First-principles data

K5NaO2Cl2 (space group Amm2) was studied in r2SCAN+rVV10 shifted to the HSE06 gap, where its computed optical absorption onset relative to Eg equals 0.08 eV, its photon energy hν at the 10 per micron onset of direct absorption equals 5.29 eV, its direct-transition absorption coefficient α(589 nm) equals 0.00 per μm and its photovoltaic efficiency limit of a 0.5 μm film from direct optical transitions equals 7.9 %.
Within r2SCAN shifted to the HSE06 gap, neodymium oxytelluride (Nd2O2Te) (space group I4/mmm, #139) (remark: 4f levels left out) is found to have a computed optical absorption onset relative to Eg of 0.71 eV, a photon energy hν at the 10 per micron onset of direct absorption of 3.14 eV, a direct-transition absorption coefficient α(589 nm) of 0.00 per μm and a photovoltaic efficiency limit of a 0.5 μm film from direct optical transitions of 3.6 %.
BaCaPtO3 (space group C2/m, #12) was studied in r2SCAN shifted to the HSE06 gap, where its computed optical absorption onset relative to Eg equals 0.59 eV, its photon energy hν at the 10 per micron onset of direct absorption equals 3.35 eV, its direct-transition absorption coefficient α(589 nm) equals 0.00 per μm and its photovoltaic efficiency limit of a 0.5 μm film from direct optical transitions equals 10.9 %.
Within r2SCAN shifted to the HSE06 gap with spin–orbit coupling, Rb2TlBiO4 (space group I-4, #82) is found to have a computed optical absorption onset relative to Eg of 0.48 eV, a photon energy hν at the 10 per micron onset of direct absorption of 2.19 eV, a direct-transition absorption coefficient α(589 nm) of 0.00 per μm and a photovoltaic efficiency limit of a 0.5 μm film from direct optical transitions of 14.5 %.
MgHgSe2 (space group P21/m) was studied in r2SCAN+rVV10 shifted to the HSE06 gap, where its computed optical absorption onset relative to Eg equals 0.07 eV, its photon energy hν at the 10 per micron onset of direct absorption equals 2.32 eV, its direct-transition absorption coefficient α(589 nm) equals 7.2 per μm and its photovoltaic efficiency limit of a 0.5 μm film from direct optical transitions equals 30.1 %.
BaCuSbTe3 (space group P2_1/m, #11) was studied in r2SCAN+rVV10 shifted to the HSE06 gap, where its computed optical absorption onset relative to Eg equals 0.46 eV, its photon energy hν at the 10 per micron onset of direct absorption equals 2.08 eV, its direct-transition absorption coefficient α(589 nm) equals 11 per μm and its photovoltaic efficiency limit of a 0.5 μm film from direct optical transitions equals 20.6 %.
Rb2TlPaTe4 (space group P2/m, #10) was studied in r2SCAN+rVV10 shifted to the HSE06 gap, where its computed optical absorption onset relative to Eg equals 0.53 eV, its photon energy hν at the 10 per micron onset of direct absorption equals 2.18 eV, its direct-transition absorption coefficient α(589 nm) equals 5.1 per μm and its photovoltaic efficiency limit of a 0.5 μm film from direct optical transitions equals 18.6 %.
Within r2SCAN shifted to the HSE06 gap, Na2RuF6 (space group P4_2/mnm, #136) is found to have a computed optical absorption onset relative to Eg of 0.82 eV, a photon energy hν at the 10 per micron onset of direct absorption of 6.33 eV, a direct-transition absorption coefficient α(589 nm) of 0.00 per μm and a photovoltaic efficiency limit of a 0.5 μm film from direct optical transitions of 1.0 %.